DFT results

Crystal & System & Functional & Remark & Change in apparent activation energy relative to the clean surface, both measured from the gas phase [eV] \\
\hline
the reaction Rh(C2H4)2(Cp)* → Rh(cyclo[CCHCHCHCH])(C2H4)2* + H* on Rh(211) precovered with 7.3 CO per nm² & 1.78 nm² cell & optB88-vdW//rev-vdW-DF2 & the same calculation in rev-vdW-DF2 missed its lab check on clean surfaces' barriers; the clean surface was searched harder than the layer; the clean surface's value is doubtful & 1.45 \\
conversion of adsorbed Mo((CH₃)₃CN)2(N(CH₃)₂)2 into Mo((CH₃)₃CN)2(CH₃NCH₂)(N(CH₃)₂) and an H atom, both adsorbed, on molybdenum (321) precovered by 5.4 Al atoms per square nanometre & A = 1.67 nm² & rev-vdW-DF2 & this method missed its lab check on clean surfaces' barriers; the clean surface's value is doubtful & 1.70 \\
reaction Ru(hfac)2(CO)2* → Ru(hfac)(CO)2* + hfac* on Ru(0001) precovered with 5.0 H per nm² & 1.59 nm² cell, hfac: hexafluoroacetylacetonate & r2SCAN+rVV10//rev-vdW-DF2 & the same calculation in rev-vdW-DF2 missed its lab check on clean surfaces' barriers; the search may have missed a lower arrangement of the layer; the clean surface was searched harder than the layer; DFT didn't follow the whole path; the clean surface's value is doubtful; it binds differently on the clean surface & -0.19 \\
bond cleavage in N₂H₄* yielding NH₂NH* and H* on the (111) facet of Ir after preadsorption of 1.2 C5H4Et per nm² & A = 1.61 nm² & optB88-vdW//rev-vdW-DF2 & the same calculation in rev-vdW-DF2 missed its lab check on clean surfaces' barriers; the clean surface's cell may differ in width & 0.33 \\
the reaction SiH2I2* → SiHI2* + H* on Si-terminated tetragonal MoSi2(112) precovered with 1.8 C6H6 per nm² & 1.65 nm² cell & r2SCAN+rVV10//rev-vdW-DF2 & the same calculation in rev-vdW-DF2 missed its lab check on clean surfaces' barriers; the clean surface was searched harder than the layer; the clean surface's cell may differ in width & 0.02 \\
reaction Ni(tmeda)Cl2* → Ni(tmeda)Cl* + Cl* on Al/Ni-terminated NiAl(110) precovered with 7.3 CH3 per nm² & 1.64 nm² cell, tmeda: tetramethylethylenediamine & optB88-vdW//rev-vdW-DF2 & the same calculation in rev-vdW-DF2 missed its lab check on clean surfaces' barriers; only an estimate, as no saddle converged; it binds differently on the clean surface & 0.89 \\